First-principles data

Task: estimate the HSE06 result for $\mathrm{F_{Si}}$ in B20 RuSi.
Answer: minimum F–Ru interatomic distance in charge state +1 2.12 angstrom, displacement of F from the lattice site in charge state +1 0.32 angstrom, minimum F–Ru interatomic distance in charge state -1 2.08 angstrom and displacement of F from the lattice site in charge state -1 0.45 angstrom